Simulation summary

DFT (r2SCAN) run on BaMgCdTe3 (Cmcm), neutral Cd vacancy finished: vacancy-induced change in total magnetic moment = 0.00 Bohr magnetons
DFT (r2SCAN) run on CrLaO₆Te(101̄3) surface (P3̄1c) (remark: may be polar) finished: surface energy γ = 1.17 J m⁻²
DFT (r2SCAN) run on AlCo₂Mn₂(110) surface (I4/mmm) finished: workfunction = 4.70 eV
DFT (r2SCAN) run on La₂Pd₆Si (R3̄m) finished: ΔEf = -0.90 eV/atom
HSE06 with spin-orbit coupling run on BiCsPb₂S₂Se₂ (R3̄m) finished: calculated bandgap = 0.81 eV
hybrid DFT (HSE06) run on WO₃ (tungstic oxide) (Pnma) finished: calculated bandgap = 3.01 eV [measured: WO3 (P21/c): band gap = 2.8 eV (approximate)]
r2SCAN, against HSE06's band edges run on HgInAlSiAs4 (I-4), interstitial H finished: donor level below the CBM = 0.07 eV, acceptor charge transition level referenced to the VBM = 1.00 eV, depth of the deepest CTL from the closest band edge = 0.07 eV, E_f(H_i⁺, EF = E_VBM) = 0.73 eV
DFT (r2SCAN) run on Ag₂S (silver(I) sulfide) (Pn3̄m), (110) facet finished: IP = 5.73 eV
DFT (r2SCAN) run on GeRuSc₂Sr (P4/nmm) finished: compression modulus = 69 GPa
DFT (r2SCAN) run on In3Ti8O17 (C2/m) finished: compression modulus = 124 GPa
DFT (r2SCAN) run on NSc₂TlY(100) surface (P4/mmm) finished: surface energy γ = 1.35 J m⁻²
DFT (r2SCAN) run on La8In (I4/mmm) finished: largest atomic magnetic moment = 0.39 Bohr magnetons, magnetization = 0.01 T, absolute spin polarisation at the Fermi level = 14 %, energy of the lowest non-ferromagnetic order relative to the ferromagnetic state = -22 meV per magnetic atom
r2SCAN+rVV10 run on Cs₂F₂O₁₁Sr₃Ti₄ (Fmm2) finished: net spin moment = 0.00 μ_B/atom
r2SCAN+D4 run on SbAsSeS2 (P21/c) finished: mean atomic volume = 25.9 Å3/atom
DFT (r2SCAN) run on CeTbSe3 (Fddd) (remark: 4f moments left out; the magnetic order is undecided) finished: largest atomic magnetic moment = 1.01 Bohr magnetons, magnetization = 0.00 T, energy of the lowest non-ferromagnetic order relative to the ferromagnetic state = 0.0 meV per magnetic atom
DFT (r2SCAN) run on AgTi3S6 (P-31m), (0001) surface finished: surface energy γ = 0.33 J m⁻²
DFT (r2SCAN) run on N₅NaNb₂Ti₂ (C2/m) finished: net spin moment = 0.00 μ_B/atom
DFT (r2SCAN) run on Sr13Nd3Al8Ta8O48 (P1), neutral O vacancy, O-rich finished: E_form = 6.02 eV
r2SCAN+U run on AlO₁₆Sr₈V₃ (C2/m) finished: ΔEf = -3.07 eV/atom
DFT (r2SCAN) run on HfTi2N2 (Immm) finished: mean atomic volume = 12.3 Å3/atom
r2SCAN+U run on Ca₃HMn₄NaO₂₃Si₈ (P1) finished: shear elastic modulus = 52 GPa, tensile modulus = 131 GPa
r2SCAN+rVV10 run on Cs₂UO₄ (cesium monouranate) (I4/mmm) finished: average sound velocity vm = 2.05 km s⁻¹, maximum sound velocity over all directions = 4.74 km s⁻¹, minimum acoustic velocity v_min over all propagation directions = 1.30 km s⁻¹, acoustic impedance Z (polycrystal) = 24.5 MRayl, minimum lattice thermal conductivity at 300 K (Cahill model) = 0.54 W m-1 K-1
DFT (r2SCAN) run on BaClF₁₅Pd₇(011̄2) surface (R3) finished: surface energy γ = 0.52 J m⁻²
r2SCANh run on Sr7PtSn8O24 (P4/mmm) finished: mean atomic volume = 12.9 Å3/atom